Computed values

r2SCAN+rVV10 predicts that the P21/c monoclinic phase of ZrO₂ with Si dopants on 3.12% of cation sites and Ti co-dopants on 3.12% (zero stress, one Zr₃₀SiTiO₆₄ special quasirandom structure (SQS)) has a monoclinic angle of 99.7 degrees and a volume per cation site of 35.00 Å³.
r2SCAN+rVV10//rev-vdW-DF2 gives SiH₃CH₃_ad → CH₃_ad + SiH₃_ad on I-precovered NbSi₂(101̄2) (Si-term., 5.2 I_ad/nm²) (in-plane cell area 1.53 nm²) (remark: the same calculation in rev-vdW-DF2 missed its lab check on clean surfaces' barriers; the surface itself rearranges; an adsorbed state may be short-lived; the layer rearranges into a higher form than its reference, and a lower one may exist; a lower path, on which other bonds change too, may exist) an activation barrier from the adsorbed reactant of 1.93 eV.
rev-vdW-DF2 on r2SCAN+rVV10 geometries gives one S atom on free-standing graphene with a trivacancy (remark: r2SCAN+rVV10 missed the one such barrier measured; bonds of the sheet break open; the top is a crossing of two spin states, not a saddle; partly strain, at r2SCAN+rVV10's lattice constant) an energy relative to the free atom (at the transition state for passing through) of -5.40 eV and an energy relative to an adatom on the pristine sheet (at the transition state for passing through) of -4.56 eV.
DFT-r2SCAN predicts that an In atom (bonded to 4 O; to 5 O without the defect; 2.10 Å from the defect) at an O vacancy with one H 2.3 Å away (charge +1; as H on metal; the missing O was bonded to 1 In, 1 Ga and 1 Zn; the metals nearest to the vacant site are In at 2.1 Å, Zn at 2.4 Å, Ga at 3.3 Å, In at 3.5 Å and Zn at 3.7 Å) in a-InGaZnO₄ (low density, 5.24 g/cc) (remark: not checked against measurements; a learned potential made the glass; includes a lasting rearrangement of the glass; without the cell's charged background, about 0.2 eV higher per unit of positive charge; with the core hole its sign may differ) has an initial-state In 1s binding-energy shift (relative to its element's mean in the defect-free film) of 0.49 eV and an initial-state In 1s binding-energy shift (relative to the same atom without the defect) of 0.44 eV.
HSE06-D3(BJ)//r2SCAN+rVV10 predicts that the reaction O-H* + O-AlEt2* → (O)2AlEt* + C2H6 (later ligand exchange; following O-H* + AlEt3 → O-AlEt2* + C2H6; the grafted Al is bonded to one O and one OH of the surface) on non-crystalline Ta₂O₅ with 4.7 surface OH per nm² (A = 1.27 nm² per surface cell) (remark: not checked against measurements; one patch of a glass that a learned potential made) has a reaction energy (to the separated products) of -0.20 eV, a reaction energy (to the separated products, at the best site found) of -0.68 eV, a reaction energy (to the adsorbed products, before desorption) of -0.59 eV and a desorption energy of the gaseous product of 0.39 eV.
rev-vdW-DF2 gives the elementary step SiCl₂OCH₃* → CH₃O* + SiCl₂* over silicon-terminated ZrSi₂(021) indexed with c < a < b a O-Si distance in the transition state (breaking bond) of 2.32 Å, a magnitude of the transition state's imaginary frequency (rigid slab) of 72 cm-1, a net Bader charge on the adsorbate in the transition state of -1.08 e and a zero-point correction to the forward barrier of -0.05 eV.
r2SCAN+rVV10 with PBEsol's Born charges and ε∞ predicts that (La + V)-doped rutile TiO₂ (16-f.u. cell, Ti sites substituted with 1 La and 1 V) (stress-free P1 phase, most stable arrangement tested, ideal rutile frame with a ≤ b, single-domain state at fixed strain and 0 K) (remark: this method missed its lab check; the rutile cell is partly reconstructed; the rutile cell can't hold a distortion that may lower it; the cell is polar, so this may be a frozen ferroelectric's response; undoped rutile TiO2 comes out much too soft) has a mean static permittivity of 138, a static permittivity along a of 111, a static permittivity along b of 108 and a static permittivity along c of 194.
PBEsol on r2SCAN geometries gives an Au atom inserted into amorphous HfO₂ (charge q = +1, EF − E_VBM = Eg/2, mean of the per-cell minimum-energy sites) (remark: not checked against measurements; a learned potential made the glass; this method may prefer other sites) a solution energy (against bulk Au) of 1.96 eV and a solution energy (against a free Au atom) of -1.78 eV.
rev-vdW-DF2 predicts that the reaction Cu(cod)* → Cu(cyclo[CCH2CH2CHCHCH2CH2CH])* + H* on Al/Cu-terminated θ-CuAl2(101) (cod: 1,5-cyclooctadiene) (remark: this method puts whole depositions too far uphill) has a reaction energy (each species adsorbed separately) of 0.07 eV.
rev-vdW-DF2 gives the reaction Al(hfac)I2* → AlI2* + hfac* on Al/Cu-terminated η2-CuAl(001) (axes b < c < a) (hfac: hexafluoroacetylacetonate) (remark: this method missed its lab check; DFT didn't follow the whole path) an activation barrier from the adsorbed reactant of 0.61 eV and an energy of the transition state relative to the gas-phase reactant of -2.34 eV.
HSE06-D3(BJ)//r2SCAN+rVV10 gives the etch step *InBr + Br2(g) → *InBr-Br + Br (on 1 As), where Br is shared with In (Br2 splitting its Br-Br bond; once the site has reacted with 1 Br2) on clean InAs(110) (surface area of 1.57 nm² per cell) (remark: not checked against measurements; a barrierless path may exist; a higher saddle may lie on the way; a lower path may exist; other bonds change too; the product isn't quite the equation's; the saddle covers only a later part of the step; the saddle covers only part of the step) a reverse barrier of 0.03 eV.
DFT-r2SCAN predicts that the H_i–S_Ru defect pair in hexagonal Ru (P6₃/mmc, No. 194) (96-site supercell, pair distance 3.71 Å, no shared host neighbors, H coordinated to 6 Ru) (remark: not checked against measurements) has a binding energy (positive if they attract) of 0.047 eV.
PBEsol on r2SCAN+rVV10 geometries predicts that a shorted capacitor of polar (Pca21) Hf0.5Zr0.5O2 (001) between Ti-ended TiN(111) electrodes (8 cation planes thick, ordered alloy, rock-salt TiN strained to fit the film, abrupt single-domain model, polarization counted from cubic fluorite, with 1/2 O added for each outermost cation at its top interface, polarized away from the top interface) (remark: the same calculation in HSE06 missed its lab check; the film became distorted at an interface) has an electron barrier (interface that the polarization points away from) of 0.65 eV and an electron barrier (interface that the polarization points toward) of 0.32 eV.
DD-PBE0 on HSE06 geometries gives the (Y_Al + V_N) complex in wurtzite AlN (charge +2, spin 1/2, about Cs symmetry, nucleus: Al with 3 N at 1.82 to 1.85 Å, with the most spin, mean of 2 alike) a quadrupole coupling eQVzz/h of ²⁷Al of 22.8 MHz and a net spin on the atom (in its Voronoi cell) of 0.230 electrons.
r2SCAN+rVV10 gives polar orthorhombic (Pca21) Hf0.5Zr0.5O2 with Ti on 12.5% of the cation sites ((111) film at -2% biaxial strain, one quasi-random Hf14Zr14Ti4O64 cell, single domain, axis 1 the long one and 3 along the polarization as counted from fluorite) (remark: not checked against measurements) an elastic constant C44 of 91 GPa, an elastic constant C55 of 98 GPa and an elastic constant C66 of 137 GPa.
r2SCAN+rVV10 predicts that the band of the bend of OH bonded to two Al (the 3rd highest in wavenumber of 3 such; 4 modes per cell) at the reacting site after the step O-H* + (O)2HfCl2* → (O)3HfCl* + HCl (earlier: HfCl4 binds at O-H and loses Cl as HCl, then the grafted group loses Cl as HCl to another O-H) on hydroxylated (0001) surface of α-Al₂O₃ at a bridging OH coverage of 15.3 nm⁻² (in-plane cell area of 1.4 nm²) (remark: such values missed their lab check in r2SCAN+rVV10; the product may have lower forms; less sure, as it couples to atoms that were held) has a harmonic wavenumber (intensity-weighted mean) of 763 cm-1.
harmonic transition-state theory on r2SCAN+rVV10//rev-vdW-DF2 predicts that the reaction Mo((CH3)3CN)2(N(CH3)2)2* → Mo((CH3)3CN)2(N(CH3)2)* + N(CH3)2* on Mo/Si-terminated tetragonal MoSi2(110) (remark: the same calculation in rev-vdW-DF2 missed its lab check on barriers; only an estimate, as no saddle converged) has a log10 of the forward rate constant in s⁻¹ (200 °C) of 8.5, a log10 of the forward rate constant in s⁻¹ (300 °C) of 9.5, a log10 of the forward rate constant in s⁻¹ (400 °C) of 10.1, a log10 of the backward rate constant in s⁻¹ (300 °C, per site at unit coverages) of -2.0 and a log10 of the reaction probability per collision from the gas (300 °C) of 0.0.
rev-vdW-DF2 predicts that AlCl₃ on Al/Ir-terminated IrAl(110) with 9.8 preadsorbed F atoms/nm² (in-plane cell area 1.02 nm²) (remark: the surface itself rearranges; the layer rearranges into a lower form than its reference; an adsorbed state may be short-lived; it may split as it lands; the layer has a lower arrangement that the search missed; the search may have missed a lower arrangement of the layer; may include a further rebuilding of the surface) has a shortest bond from adsorbate Cl to surface Al of 2.55 Å, a shortest bond from adsorbate Cl to surface Ir of 2.48 Å and a longest Al-Cl bond length within the adsorbate of 2.39 Å.
DFT-r2SCAN gives Cr on Ga's site in zinc-blende GaAs (F-43m) (neutral, 3 unpaired electrons) (remark: rough, as its electronic state depends on the k-points) a displacement of Cr from the lattice site of 0.07 Å.
HSE06 on r2SCAN geometries predicts that an O atom (bonded to 1 Ga and 2 Zn; 2.78 Å from the defect) at interstitial H (charge -1; as H on metal; nearest metals Zn at 1.7 Å, Zn at 1.7 Å, Ga at 2.9 Å, Zn at 3.2 Å and Zn at 3.2 Å) in amorphous GaZnO_x (Ga/Zn = 1/5) (remark: such values missed their lab check; a learned potential made the glass; usually not the lowest form at this charge) has a quadrupole coupling C_Q of ¹⁷O of 3.71 MHz.
DFT-r2SCAN predicts that the point defect Pdᵢ in cubic Sc₂O₃ (Ia3̄, No. 206) (remark: the spin is unsure; a lower state may be missing) has a local moment on the Pd atom (charge +2, in its PAW sphere) of 1.12 μB and a local moment on the Pd atom (charge +1, in its PAW sphere) of 0.67 μB.
r2SCAN+rVV10//rev-vdW-DF2 predicts that the COOH adsorbate on the Si termination of HfSi(210) (axis convention b < c < a) (remark: the same calculation in rev-vdW-DF2 missed its lab check) has a formation energy (against H2O(g), CH4(g) and H2(g)) of 1.25 eV.
r2SCAN+rVV10 gives the band of the C-H stretch of CH bonded to two C, Ir and Pt (mixed with the symmetric C-H stretch of CH3 bonded to Pt; one mode per cell) at the reacting site after the step Pt(MeCp)Me3 → C9H15Pt* + H* (Pt(MeCp)Me3 dissociates at a C-H bond of the ring's methyl) on Ir(111), with a quarter layer of O in fcc hollows (2×2) (in-plane cell area of 1.0 nm²) (remark: such values missed their lab check in r2SCAN+rVV10; the product may have lower forms) a harmonic wavenumber of 3009 cm-1, an anharmonic wavenumber (Morse estimate) of 2873 cm-1 and a harmonic wavenumber with D in place of H of 2213 cm-1.
DD-RSH-CAM gives the point defect Sn_Al in cubic ordered In₀.₂₅Al₀.₇₅As (P4̄3m, No. 215) (ordered phase of the alloy) (remark: a lower state may be missing; a further charge may be stable; this method missed its lab check) a highest stable charge of 1 e and a lowest stable charge of -1 e.
DFT-HSE06 gives Mg on Ga's site next to a vacancy of Ga in zinc-blende GaP (F-43m) (in its lowest form at each charge) (remark: the pair may not be bound; not checked against measurements) a transition level above the valence band top at a hydrostatic volume change of -1.5% (-2/-3) of 1.417 eV, a transition level above the valence band top at a hydrostatic volume change of +1.5% (-2/-3) of 1.279 eV, a transition level above the valence band top at -2% biaxial strain in the (001) plane in the most favourable orientation (-2/-3) of 1.508 eV, a transition level above the valence band top at +2% biaxial strain in the (001) plane in the most favourable orientation (-2/-3) of 1.182 eV, a transition level above the valence band top at -1% strain under uniaxial stress along [110] in the most favourable orientation (-2/-3) of 1.421 eV and a transition level above the valence band top at +1% strain under uniaxial stress along [110] in the most favourable orientation (-2/-3) of 1.334 eV.
DFT-r2SCAN predicts that the (C_As + Si_Al) complex in zinc-blende AlAs (F4̄3m, No. 216) (charge 0, C3v symmetry, atom: the defect's Si, with 1 C and 3 As as neighbours) (remark: further local modes may be missing) has an on-site force constant (stiffest axis, with all other atoms held) of 15.1 eV/Å², an on-site force constant (middle axis, with all other atoms held) of 10.8 eV/Å² and an on-site force constant (softest axis, with all other atoms held) of 10.8 eV/Å².
PBEsol ΔSCF on r2SCAN geometries gives the (Zn_Ga + V_O) complex in beta-Ga₂O₃ (C2/m, No. 12) (charge -1, on the O site with 3 Ga at 1.84 to 1.94 Å and the Ga site with 6 O at 1.94 to 2.07 Å, atom: O with 3 Ga at 1.85 to 2.03 Å and 1 Zn at 2.06 Å, 2.1 Å from the defect) (remark: such values missed their lab check) a core-level O 1s binding-energy shift (relative to the same site in the perfect crystal) of -0.54 eV and a core-level O 1s binding-energy shift (relative to the mean over O's sites in the perfect crystal) of -0.43 eV.
r2SCAN ΔSCF on HSE06 geometries gives a Si atom (bonded to 4 O at 1.57 to 1.78 Å; 1.9 Å from the defect's centre; 5.1 Å into the amorphous SiO2 from the interface) at an O vacancy (charge +2; 5.7 Å into the amorphous SiO2 from the interface) in a stack of simulation model 2 of a non-crystalline SiO₂ layer over non-crystalline InGaZnO₄ (remark: atoms' shifts narrowly missed their lab check; one small model of the interface; atoms move off their sites; the frozen core made Si's shifts 12% too large in test molecules) a core-level Si 2p binding-energy shift (relative to the mean line inside the amorphous SiO2 without the defect) of 2.25 eV.
rev-vdW-DF2 gives an ordered monolayer of the alkyne C12H5F17 (R-C≡CH → RCC* + ½ H2, R = 1H,1H,2H,2H-perfluorodecyl) on bare (0001)-oriented cobalt surface (coverage 3.17 molecules nm⁻², 1 per surface cell) (remark: this kind of calculation missed its lab check; such tilts were far too large) a tilt of the tails from the surface normal of 44 degrees.
DFT-r2SCAN predicts that a Zn atom (bonded to 4 O; 3.97 Å from the defect) at an O vacancy holding two H (charge +2; as one H on metal and a hydroxyl; the missing O was bonded to 2 Ga and 1 Zn; nearest metals Zn at 1.7 Å, Ga at 1.8 Å, Ga at 3.0 Å, Ga at 3.1 Å and Ga at 3.6 Å) in amorphous Ga-Zn oxide (Ga:Zn = 1:1) (remark: such values missed their lab check; a learned potential made the glass; includes a lasting rearrangement of the glass) has a quadrupole coupling C_Q of ⁶⁷Zn of 15.3 MHz and a field-gradient asymmetry η of 0.87.
DFT-r2SCAN gives an O atom (neighbours Zn at 1.95 Å (which has 4 O), Ga at 1.95 Å (5 O), Ga at 2.02 Å (5 O), Zn at 2.03 Å (4 O)) in amorphous In-Ga-Zn-O (In:Ga:Zn = 1:2:1) (non-defective cell, melt-quench realization 8) (remark: not checked against measurements; a learned potential made the glass) an initial-state O 1s binding-energy shift (relative to its element's mean in the defect-free film) of 0.78 eV.
r2SCAN with a full core hole gives an O atom (of a hydroxyl; neighbours Ga at 1.87 Å (which has 5 O), In at 2.19 Å (6 O); H at 1.040 Å; 1.04 Å from the defect) at interstitial H (charge +1; as a hydroxyl; nearest metals Ga at 2.3 Å, Ga at 2.5 Å, In at 2.5 Å, Ga at 2.6 Å and Ga at 3.0 Å) in amorphous InGaO_x (In/Ga = 1/5) (broadened by 1 eV, energy scale aligned to the experimental peak of ZnO) (remark: not checked against measurements; a learned potential made the glass) a peak cross-section of the O K-edge absorption (1st of 4 peaks) of 0.95 Mb, a peak cross-section of the O K-edge absorption (2nd of 4 peaks) of 1.08 Mb, a peak cross-section of the O K-edge absorption (3rd of 4 peaks) of 1.28 Mb and a peak cross-section of the O K-edge absorption (4th of 4 peaks) of 0.51 Mb.